Simulation summary

PBEsol predicts that the (0001) surface of MgVB4 in P6/mmm has a surface energy σ of 1.71 J m⁻².
r2SCAN predicts that tetragonal Hf2Si in I4/mcm has a λ⟨ω²⟩ (r2SCAN) of 105 meV² and an ω_log of 16.7 meV.
r2SCAN predicts that La5Ge5Si2 in C2/m has an intermediate-to-maximum principal plasma frequency ratio of 0.92, a fraction of incident solar radiation absorbed by a flat surface of 46 %, a daylight transmittance at a film thickness of 10 nm of 23 %, a −ε1/ε2 at 800 nm of 0.00, a reflectivity R(λ = 800 nm) of 53 % and a reflectance difference between polarizations at 800 nm of 12 points.
Boltzmann equation in r2SCAN predicts that OsGe in P213 has a κL anisotropy (max/min) at 300 K from the r²SCAN phonon BTE of 1.00, a lattice contribution to the thermal conductivity along the least conducting axis at 300 K, calculated by solving the BTE with the r²SCAN functional of 9.07 W/(m·K), a r2SCAN average phonon linewidth-to-frequency ratio at 300 K of 0.7 % and an average lattice thermal conductivity at 300 K from the Boltzmann transport equation with r2SCAN of 9.07 W/(m·K).
r2SCAN predicts that orthorhombic Ga3Zn2Mg3 in Pmmm has a magnetic moment per atom of 0.00 μ_B/atom.
r2SCAN gives U2PtC2 in I4/mmm an intermediate-to-maximum principal plasma frequency ratio of 1, a fraction of incident solar radiation absorbed by a flat surface of 51 %, a daylight transmittance at a film thickness of 200 nm of 0.00 %, a −ε1/ε2 at 555 nm of 0.00, a reflectivity R(λ = 555 nm) of 47 % and a reflectance difference between polarizations at 555 nm of 3 points.
GLLB-SC gives SrCrO4 in P21/c a calculated difference between the direct and fundamental band gaps (GLLB-SC) of 0.02 eV.
HSE06 predicts that monoclinic Al2GaP3 in Cc has a volume per atom of 20.5 Å³ per atom.
BSE on r2SCAN predicts that orthorhombic CsNO3 in Pmmn has an O K-edge linear dichroism of 7.28 Mb and a BSE core-exciton binding energy of the first O K-edge peak of 5.3 eV.
Boltzmann equation in r2SCAN, with Ca's mass set to 87.6 predicts that CaSnO3 in Pnma (temperature: 300, grain: 20, mass of: Ca, mass: 87.6) has a share of κ_lat due to interband phonon tunnelling at 300 K (r2SCAN, Boltzmann equation, mass substitution on one element) of 7.34 %, a 4-phonon to total scattering rate ratio τ_4ph⁻¹/τ_tot⁻¹ for heat-carrying modes with one element's mass rescaled (phonon BTE, r2SCAN, 300 K) of 11.8 %, a κ-weighted median phonon MFP at 300 K with mass substitution on one element (Boltzmann transport, r2SCAN meta-GGA) of 52.0 nm, a κph,a (300 K, r2SCAN BTE, modified mass for one atomic species) of 6.42 W/(m·K), a b-axis lattice thermal conductivity at 300 K (BTE, r2SCAN) with the atomic mass of one element changed of 6.21 W/(m·K) and a c-axis lattice thermal conductivity at 300 K from the Boltzmann transport equation in r2SCAN with the atomic mass of one element altered of 6.21 W/(m·K).
r2SCAN predicts that the (111) surface of A15 Ti3Hg in Pm-3n has a surface energy σ of 2.02 J m⁻².
vdW-DF-cx predicts that triclinic YPSe4 in P-1 has an E_form of -0.83 eV atom⁻¹.
r2SCANh gives tetragonal Hf2Ba3O7 in I4/mmm a calculated energy band gap of 5.02 eV.
Boltzmann equation in the hybrid HSE06 predicts that triclinic V2NiO6 (remark: without scattering by spins) has a lattice thermal conductivity anisotropy κ_max/κ_min at 300 K (HSE06) of 1.7, a phonon thermal conductivity κph at 300 K in the direction of poorest heat conduction, calculated with HSE06 of 3.25 W/(m·K) and an average lattice thermal conductivity at 300 K from the Boltzmann transport equation (HSE06) of 4.45 W/(m·K).
r2SCAN predicts that cubic NiMg3O4 in Pm-3m has a phonon MFP at 50% of cumulative κL at 300 K from the Boltzmann transport equation with r2SCAN of 204.9 nm, a fractional four-phonon contribution to the inverse lifetime of heat-carrying phonons at 300 K from Boltzmann transport theory at the r2SCAN level of 6.2 % and a κL/κL,bulk for a grain size of 50 nm (r2SCAN, 300 K) of 35.3 %.
evGW0 gives monoclinic NbZrO4 in C2/m a calculated energy band gap of 1.33 eV.